First-principles data

- elementary step CH₂CHCCH₂* + O* → CH₂CHCCH* + OH* on Rh(211): r2SCAN+rVV10//rev-vdW-DF2 (remark: not checked against measurements; the slab's lower magnetic state isn't used) reaction energy (each species adsorbed separately) -0.76 eV
- decomposition of adsorbed Mo(NH₂)(CO) to adsorbed Mo(CO) and NH₂ over the Mo/N-terminated (001) surface of β-Mo₂N: rev-vdW-DF2 (remark: this method puts whole depositions too far uphill) reaction energy (each species adsorbed separately) 0.74 eV
- loss of one H atom from adsorbed CH₃CHC to the Ni/Si-terminated NiSi(111) surface, leaving CH₂CHC* and H*: r2SCAN+rVV10//rev-vdW-DF2 (remark: not checked against measurements) reaction energy (each species adsorbed separately) -0.16 eV
- methylated amorphous SiO₂ with 2.8 Si-CH₃/nm² and 1.4 OH/nm² (model of SiOCH), reaction O-H* + Zr(NMe2)4 → O-Zr(NMe2)3* + HNMe2 (Zr(NMe2)4 = tetrakis(dimethylamido)zirconium), 1.45 nm² surface unit cell: HSE06-D3(BJ)//r2SCAN+rVV10 (remark: not checked against measurements; one patch of a glass that a learned potential made; the slab may have a lower form) reaction energy (from the separated reactants to the adsorbed products) -2.44 eV, reaction energy (from the separated reactants to the separated products) -1.78 eV, desorption energy of the gaseous product 0.66 eV
- carbon-doped oxide (SiCOH) with one CH3 per Si (amorphous Si₂₂C₂₂O₃₃H₆₆ model), reaction Si-CH3 + H2 → Si-H + CH4 of one molecule with one Si-CH3 bond, 3-bond average, typical sites: rev-vdW-DF2 on r2SCAN+rVV10 geometries (remark: the same calculation in r2SCAN+rVV10 missed its lab check on reaction energies; the glass is a bond-switching model) reaction energy (from the free gas and the empty glass, with the by-product removed to the gas, negative if favourable) -0.03 eV
- dissociation of adsorbed SiF₂I into SiFI* and F* on Si-terminated t-MoSi₂(112) (tetragonal): optB88-vdW//rev-vdW-DF2 (remark: not checked against measurements) reaction energy (each species adsorbed separately) -0.12 eV
- adsorbate-free TiN(100), etch step *Ti + *NH2 + HCl(g) → *Ti-Cl + NH3(g) (HCl turning NH2 into NH3; once the site has reacted with 2 HCl), surface unit cell of 1.16 nm²: rev-vdW-DF2//r2SCAN+rVV10 (remark: not checked against measurements) reaction energy (from the separated reactants to the separated products) -1.08 eV, reaction energy (from the separated reactants to the separated products, at the best site found) -1.34 eV, reaction energy (from the separated reactants to the adsorbed products, before desorption) -2.40 eV
- the reaction CH* → C* + H* on Ru(10-11): RPBE//rev-vdW-DF2 (remark: not checked against measurements) reaction energy (each species adsorbed separately) -0.03 eV
- bare Ge(001)-2×1 surface, reaction 2 P (top layer) → P2(g) + a dimer vacancy (desorption of a group V dimer) at the two atoms of one dimer (bare P and bare P), surface cell area 2.56 nm²: HSE06-D3(BJ)//r2SCAN+rVV10 (remark: not checked against measurements; its electronic state is in doubt) reaction energy (to the separated products) 4.64 eV
- clean Mo(110) surface, reaction Si(nPr)Cl3 → SiC3H7* + Cl* + Cl* + Cl* (in which further bonds part too; Si(nPr)Cl3 = trichloro(propyl)silane), 1.12 nm² surface unit cell: r2SCAN+rVV10 (remark: not checked against measurements; other bonds change too) reaction energy (from the separated reactants to the adsorbed products, with the surface annealed) -5.92 eV
- surface reaction AlH(CH₃)₂* + TiBr₄* → AlH(CH₃)₂Br* + TiBr₃* on the Al-terminated γ-TiAl(110) surface: optB88-vdW//rev-vdW-DF2 (remark: this method puts whole depositions too far uphill; a bond is so stretched that an adsorbate may be little more than its pieces) reaction energy (each species adsorbed separately) 0.23 eV
- elementary step H₂O* + F* → HF* + OH* on Ir(111): rev-vdW-DF2 (remark: not checked against measurements) reaction energy (each species adsorbed separately) 0.31 eV
- Si₂₈B₆P₄O₇₅ glass (a borophosphosilicate with Si, B and P in the atomic proportions 14:3:2), reaction P-O + H2 → P-H + H-O of one molecule with one P-O bond, local environment of one typical 1.57 Å bond: 4 O around the attacked P, 1 P and 1 Si around the departing O, with a 128° bond angle at the latter: rev-vdW-DF2 on r2SCAN+rVV10 geometries (remark: the same calculation in r2SCAN+rVV10 missed its lab check on reaction energies; the glass is a bond-switching model) reaction energy (from the free gas and the empty glass, negative if favourable) 0.43 eV
- the reaction CH3CH2CHC* → CH3CHCHC* + H* on Al-terminated Al3Ti(110): rev-vdW-DF2 (remark: not checked against measurements) reaction energy (each species adsorbed separately) 0.28 eV
- loss of one H atom from adsorbed CH₂CH to the Co/Si-terminated CoSi(100) surface, leaving C₂H₂* and H*: optB88-vdW//rev-vdW-DF2 (remark: not checked against measurements) reaction energy (each species adsorbed separately) 0.91 eV
- H-covered Si(001)-2×1, with one Sn atom in the nearest like top site that isn't bonded to the site, reaction H* + H* → H2(g) (recombinative desorption) at the two atoms of one dimer (Si-H and Si-H), 2.36 nm² cell: HSE06-D3(BJ)//r2SCAN+rVV10 (remark: not checked against measurements) reaction energy (to the separated products) 2.19 eV, reaction energy (to the adsorbed products, before desorption) 2.11 eV, desorption energy of the gaseous product 0.08 eV